DFT results

According to LDA, Tl2AuAgTe8 (space group P-1, #2) (remark: doubtful: it includes the strain energy of another functional's geometry) has a formation energy from the elements of -0.02 eV/atom. According to PBEsol, Pt4ZrHfLi2La2 (space group C222, #21) has a formation energy from the elements of -0.79 eV/atom. At the SevenNet-0 (machine-learned potential) level, Ni4FePd4 (space group I4/mmm, #139) shows a formation energy from the elements of 0.05 eV/atom. According to HSE06, AgCd2AlS4 (space group I-42m) has a formation energy from the elements of -0.82 eV/atom. At the RPA@r²SCAN level, Ni4ZrMg (space group F-43m, #216) shows a formation energy from the elements of -0.38 eV/atom. According to MACE-MPA-0+D3(BJ) (machine-learned potential), SnSiO4 (space group Pmmm, #47) has a formation energy from the elements of -2.19 eV/atom. According to PBEsol, antiperovskite PbSc3B has a formation energy from the elements of -0.55 eV/atom. At the r2SCAN level, Ti2Sb2TeSe (space group Imm2) shows a formation energy from the elements of -0.65 eV/atom.